zinc-blende GaAs (F-43m), N on As's site next to O on As's site, charge 0, spin 1/2, about Cs symmetry, nucleus: As with 4 Ga at 2.45 to 2.48 Å, 5.65 Å from the atom with the most spin / HSE06 hybrid DFT (remark: this charge is never the stable one; the isotropic part lacks core polarization; in a test radical the isotropic part was over 25% off the all-electron value) / smallest-magnitude principal value of the ⁷⁵As hyperfine tensor: 23.5 MHz / intermediate-magnitude principal value of the ⁷⁵As hyperfine tensor: 24.0 MHz / principal HFCC A(⁷⁵As), greatest in magnitude: 40.1 MHz